Computed values

* I-transfer step from adsorbed AlI₂ to the Cu(111) surface, AlI₂* → AlI* + I*: harmonic transition-state theory on rev-vdW-DF2 (remark: this method missed its lab check on barriers; the saddle has no imaginary mode on a rigid slab) log10(k1/s⁻¹), forward step, T = 200 °C 12.5, log10(k1/s⁻¹), forward step, T = 300 °C 12.5, log10(k1/s⁻¹), forward step, T = 400 °C 12.5, log10 of the backward rate constant in site⁻¹ s⁻¹ at 300 °C and unit coverages 11.6
* the reaction CH3NC(CH3)(O)NCH3* → CH3NC(CH3)O* + CH3N* on Rh(111): harmonic transition-state theory on optB88-vdW//rev-vdW-DF2 (remark: the same calculation in rev-vdW-DF2 missed its lab check on barriers) log10(k1/s⁻¹), forward step, T = 200 °C 11.6, log10(k1/s⁻¹), forward step, T = 300 °C 12.0, log10(k1/s⁻¹), forward step, T = 400 °C 12.3, log10 of the backward rate constant in site⁻¹ s⁻¹ at 300 °C and unit coverages -5.8
* dissociation of adsorbed Al(C₂H₅)I₂ into Al(C₂H₅)I* and I* on Al-terminated Al₃Ta(110): harmonic transition-state theory on optB88-vdW//rev-vdW-DF2 (remark: the same calculation in rev-vdW-DF2 missed its lab check on barriers) log10(k1/s⁻¹), forward step, T = 200 °C 9.7, log10(k1/s⁻¹), forward step, T = 300 °C 10.2, log10(k1/s⁻¹), forward step, T = 400 °C 10.6, log10 of the backward rate constant in site⁻¹ s⁻¹ at 300 °C and unit coverages 11.9, log10 of the reactive sticking probability at 300 °C 0.0
* the reaction SiF3N(CH3)2* → SiF2N(CH3)2* + F* on Si-terminated C49-TiSi2(021) (axes a < c < b): harmonic transition-state theory on rev-vdW-DF2 (remark: this method missed its lab check on barriers; DFT didn't follow the whole path) log10(k1/s⁻¹), forward step, T = 200 °C 5.3, log10(k1/s⁻¹), forward step, T = 300 °C 6.3, log10(k1/s⁻¹), forward step, T = 400 °C 7.0, log10 of the backward rate constant in site⁻¹ s⁻¹ at 300 °C and unit coverages 4.6, log10 of the reactive sticking probability at 300 °C -6.7
* scission of surface-bound CH₃CH into surface-bound CH₃ and CH on the Al/Ir termination of IrAl(110): harmonic transition-state theory on optB88-vdW//rev-vdW-DF2 (remark: the same calculation in rev-vdW-DF2 missed its lab check on barriers) log10(k1/s⁻¹), forward step, T = 200 °C 0.2, log10(k1/s⁻¹), forward step, T = 300 °C 2.5, log10(k1/s⁻¹), forward step, T = 400 °C 4.1, log10 of the backward rate constant in site⁻¹ s⁻¹ at 300 °C and unit coverages 3.6
* SiHBr₂* → SiBr₂* + H* on the Si-terminated tetragonal MoSi₂(112) surface: harmonic transition-state theory on r2SCAN+rVV10//rev-vdW-DF2 (remark: the same calculation in rev-vdW-DF2 missed its lab check on barriers) log10(k1/s⁻¹), forward step, T = 200 °C 5.6, log10(k1/s⁻¹), forward step, T = 300 °C 6.7, log10(k1/s⁻¹), forward step, T = 400 °C 7.6, log10 of the backward rate constant in site⁻¹ s⁻¹ at 300 °C and unit coverages 3.7
* H-transfer step from adsorbed CH₃C(CH₂)N to the Mo(111) surface, CH₃C(CH₂)N* → CH₃C(CH)N* + H*: harmonic transition-state theory on optB88-vdW//rev-vdW-DF2 (remark: the same calculation in rev-vdW-DF2 missed its lab check on barriers) log10(k1/s⁻¹), forward step, T = 200 °C 10.9, log10(k1/s⁻¹), forward step, T = 300 °C 11.3, log10(k1/s⁻¹), forward step, T = 400 °C 11.6, log10 of the backward rate constant in site⁻¹ s⁻¹ at 300 °C and unit coverages 4.7
* elementary step *Ni(tmeda)Cl₂ + *AlH₃ → *Ni(tmeda)Cl + *AlH₃Cl on NiAl(110) (Al/Ni-terminated), tmeda: tetramethylethylenediamine: harmonic transition-state theory on r2SCAN+rVV10//rev-vdW-DF2 (remark: the same calculation in rev-vdW-DF2 missed its lab check on barriers; the saddle has no imaginary mode on a rigid slab; further bonds break past the saddle) log10 of the forward rate constant in site⁻¹ s⁻¹ at 200 °C and unit coverages 13.0, log10 of the forward rate constant in site⁻¹ s⁻¹ at 300 °C and unit coverages 13.1, log10 of the forward rate constant in site⁻¹ s⁻¹ at 400 °C and unit coverages 13.1, log10 of the backward rate constant in site⁻¹ s⁻¹ at 300 °C and unit coverages 1.9
* dissociation of adsorbed SiH₂Br into SiH₂* and Br* on Si-terminated Mo₃Si(110): harmonic transition-state theory on RPBE//rev-vdW-DF2 log10(k1/s⁻¹), forward step, T = 200 °C 11.6, log10(k1/s⁻¹), forward step, T = 300 °C 11.7, log10(k1/s⁻¹), forward step, T = 400 °C 11.8, log10 of the backward rate constant in site⁻¹ s⁻¹ at 300 °C and unit coverages 11.1
* *CHCH(O)CHC + *O → *CCHCH(C)O + *OH on Ru(0001): harmonic transition-state theory on RPBE//rev-vdW-DF2 log10 of the forward rate constant in site⁻¹ s⁻¹ at 200 °C and unit coverages -1.7, log10 of the forward rate constant in site⁻¹ s⁻¹ at 300 °C and unit coverages 1.0, log10 of the forward rate constant in site⁻¹ s⁻¹ at 400 °C and unit coverages 2.9, log10 of the backward rate constant in site⁻¹ s⁻¹ at 300 °C and unit coverages 4.7
* dissociation of adsorbed SiHCl into SiH* and Cl* on Si-terminated CoSi₂(111): harmonic transition-state theory on optB88-vdW//rev-vdW-DF2 (remark: the same calculation in rev-vdW-DF2 missed its lab check on barriers; the barrier may be too low, as DFT didn't follow the whole path) log10(k1/s⁻¹), forward step, T = 200 °C 4.5, log10(k1/s⁻¹), forward step, T = 300 °C 5.9, log10(k1/s⁻¹), forward step, T = 400 °C 6.9, log10 of the backward rate constant in site⁻¹ s⁻¹ at 300 °C and unit coverages 8.3
* Cl-transfer step from adsorbed AlHCl to the Co(0001) surface, AlHCl* → AlH* + Cl*: harmonic transition-state theory on r2SCAN+rVV10//rev-vdW-DF2 (remark: the same calculation in rev-vdW-DF2 missed its lab check on barriers; the saddle is mainly another motion than the bond's breaking) log10(k1/s⁻¹), forward step, T = 200 °C 11.6, log10(k1/s⁻¹), forward step, T = 300 °C 11.7, log10(k1/s⁻¹), forward step, T = 400 °C 11.8, log10 of the backward rate constant in site⁻¹ s⁻¹ at 300 °C and unit coverages 8.9
* *CHCHCHCHCCHC + *O → *CCHCHCHCCHC + *OH on Ir(111): harmonic transition-state theory on RPBE//rev-vdW-DF2 log10 of the forward rate constant in site⁻¹ s⁻¹ at 200 °C and unit coverages -1.4, log10 of the forward rate constant in site⁻¹ s⁻¹ at 300 °C and unit coverages 1.2, log10 of the forward rate constant in site⁻¹ s⁻¹ at 400 °C and unit coverages 3.1, log10 of the backward rate constant in site⁻¹ s⁻¹ at 300 °C and unit coverages 1.9
* the reaction W(CH3)2* → W(CH2)(CH3)* + H* on W(110): harmonic transition-state theory on RPBE//rev-vdW-DF2 log10(k1/s⁻¹), forward step, T = 200 °C 9.6, log10(k1/s⁻¹), forward step, T = 300 °C 10.2, log10(k1/s⁻¹), forward step, T = 400 °C 10.7, log10 of the backward rate constant in site⁻¹ s⁻¹ at 300 °C and unit coverages 9.0
* surface reaction Ir(CH₂CHCH₂)(CO)₃* → Ir(CH₂CCH₂)(CO)₃* + H* on the Si-terminated IrSi(011) surface (axes b < a < c): harmonic transition-state theory on RPBE//rev-vdW-DF2 log10(k1/s⁻¹), forward step, T = 200 °C -0.5, log10(k1/s⁻¹), forward step, T = 300 °C 1.9, log10(k1/s⁻¹), forward step, T = 400 °C 3.7, log10 of the backward rate constant in site⁻¹ s⁻¹ at 300 °C and unit coverages 0.2, log10 of the reactive sticking probability at 300 °C -10.1
* reaction Ru(acac)2* → Ru(acac)* + acac* on Ru/Si-terminated CsCl-type RuSi(110), acac: acetylacetonate: harmonic transition-state theory on RPBE//rev-vdW-DF2 (remark: the surface itself rearranges; DFT didn't follow the whole path) log10(k1/s⁻¹), forward step, T = 200 °C 3.8, log10(k1/s⁻¹), forward step, T = 300 °C 5.3, log10(k1/s⁻¹), forward step, T = 400 °C 6.4, log10 of the backward rate constant in site⁻¹ s⁻¹ at 300 °C and unit coverages 0.0
* H-transfer step from adsorbed CH₂CHCH to the Ni(111) surface, CH₂CHCH* → CHCHCH* + H*: harmonic transition-state theory on optB88-vdW//rev-vdW-DF2 (remark: the same calculation in rev-vdW-DF2 missed its lab check on barriers) log10(k1/s⁻¹), forward step, T = 200 °C 9.0, log10(k1/s⁻¹), forward step, T = 300 °C 9.8, log10(k1/s⁻¹), forward step, T = 400 °C 10.3, log10 of the backward rate constant in site⁻¹ s⁻¹ at 300 °C and unit coverages 8.1
* elementary step CH₃C(CH₂)N* + * → CH₃CCH₂* + N* on θ-CuAl₂(001) with Al termination: harmonic transition-state theory on rev-vdW-DF2 (remark: this method missed its lab check on barriers) log10(k1/s⁻¹), forward step, T = 200 °C 1.6, log10(k1/s⁻¹), forward step, T = 300 °C 3.5, log10(k1/s⁻¹), forward step, T = 400 °C 4.9, log10 of the backward rate constant in site⁻¹ s⁻¹ at 300 °C and unit coverages -0.6
* dissociation of adsorbed SiBr₂I₂ into SiBrI₂* and Br* on Si-terminated TaSi₂(101̄2): harmonic transition-state theory on optB88-vdW//rev-vdW-DF2 (remark: the same calculation in rev-vdW-DF2 missed its lab check on barriers; the path may rise further; only an estimate, as no saddle converged; further bonds break past the saddle) log10(k1/s⁻¹), forward step, T = 200 °C 10.5, log10(k1/s⁻¹), forward step, T = 300 °C 10.9, log10(k1/s⁻¹), forward step, T = 400 °C 11.2, log10 of the backward rate constant in site⁻¹ s⁻¹ at 300 °C and unit coverages -1.9, log10 of the reactive sticking probability at 300 °C -0.7
* *AlBr₂I → *AlBrI + *Br on the Al/Sc-terminated Al₃Sc(111) facet: harmonic transition-state theory on RPBE//rev-vdW-DF2 log10(k1/s⁻¹), forward step, T = 200 °C 9.1, log10(k1/s⁻¹), forward step, T = 300 °C 9.7, log10(k1/s⁻¹), forward step, T = 400 °C 10.1, log10 of the backward rate constant in site⁻¹ s⁻¹ at 300 °C and unit coverages 8.5, log10 of the reactive sticking probability at 300 °C 0.0
* the reaction CH3N* → CH2N* + H* on Si-terminated PtSi(011) (axes b < a < c): harmonic transition-state theory on rev-vdW-DF2 (remark: this method missed its lab check on barriers; the surface itself rearranges) log10(k1/s⁻¹), forward step, T = 200 °C 8.6, log10(k1/s⁻¹), forward step, T = 300 °C 9.4, log10(k1/s⁻¹), forward step, T = 400 °C 9.9
* scission of surface-bound Ni(CO)₃ into surface-bound Ni(CO)₂ and CO on the Ni/Si termination of NiSi(111): harmonic transition-state theory on r2SCAN+rVV10//rev-vdW-DF2 (remark: the same calculation in rev-vdW-DF2 missed its lab check on barriers) log10(k1/s⁻¹), forward step, T = 200 °C 12.5, log10(k1/s⁻¹), forward step, T = 300 °C 12.5, log10(k1/s⁻¹), forward step, T = 400 °C 12.5, log10 of the backward rate constant in site⁻¹ s⁻¹ at 300 °C and unit coverages 9.4
* elementary step SiBr₂CH₃* → SiBrCH₃* + Br* on the Si-terminated (210) surface of HfSi (cell with b < c < a): harmonic transition-state theory on r2SCAN+rVV10//rev-vdW-DF2 (remark: the same calculation in rev-vdW-DF2 missed its lab check on barriers) log10(k1/s⁻¹), forward step, T = 200 °C 11.8, log10(k1/s⁻¹), forward step, T = 300 °C 12.0, log10(k1/s⁻¹), forward step, T = 400 °C 12.1, log10 of the backward rate constant in site⁻¹ s⁻¹ at 300 °C and unit coverages 9.8
* reaction Ta(N(CH3)2)3(NH3)* → Ta(HN(CH3)2)(N(CH3)2)2(NH2)* on N-terminated ε-TaN(10-11): harmonic transition-state theory on RPBE//rev-vdW-DF2 log10(k1/s⁻¹), forward step, T = 200 °C 5.5, log10(k1/s⁻¹), forward step, T = 300 °C 6.9, log10(k1/s⁻¹), forward step, T = 400 °C 7.8, decadic logarithm of the backward rate coefficient in s⁻¹ at 300 °C 5.8